Sr2InSnO6 (P21/c) by r2SCAN -> density of states at the Fermi energy including spin-orbit interaction 0.67 per eV per atom
Rb3Pu3SnSe8 (R-3m, no. 166) by r2SCAN+rVV10 -> density of states at the Fermi energy including spin-orbit interaction 0.66 per eV per atom
Ca2Au7Al3 (P2/m) by r2SCAN -> density of states at the Fermi energy including spin-orbit interaction 0.38 per eV per atom
HfNi4Cu (F-43m) by r2SCAN -> density of states at the Fermi energy including spin-orbit interaction 0.60 per eV per atom, cohesion energy calculated with SO coupling 5.04 eV per atom
FeCoIr2 (I-4m2, no. 119) by r2SCAN -> density of states at the Fermi energy including spin-orbit interaction 0.89 per eV per atom, cohesion energy calculated with SO coupling 5.53 eV per atom
Pd2SnTe (P-6m2, no. 187) by r2SCAN -> density of states at the Fermi energy including spin-orbit interaction 0.33 per eV per atom
TlCuSbS3 (Cmcm, no. 63) by r2SCAN -> density of states at the Fermi energy including spin-orbit interaction 0.51 per eV per atom
Pd8SbP2 (C2/m, no. 12) by r2SCAN -> density of states at the Fermi energy including spin-orbit interaction 0.32 per eV per atom